Calculated properties

Within optB88-vdW, orthorhombic Ti4HfCN4 in Imm2 (remark: doubtful: it includes the strain energy of another functional's geometry) is found to have a formation energy of -1.80 eV/atom. Within GGA-PBEsol, orthorhombic Al2GaIn2P5 in Imm2 is found to have a volume of 22.2 Å³/atom.